Computed values

Compound & Space group & Theory & E_form [eV atom⁻¹] \\
\hline
ordered NaBr0.5I0.5 & P4/mmm & LDA & -1.64 \\